Calculations on Zn2AlSbTe2 in Imm2 with r2SCAN+rVV10 yield a calculated band-gap energy of 1.86 eV. With r²SCAN, we obtain for tau-boride Hf3Ni20B6 a calculated band-gap energy of 0.00 eV.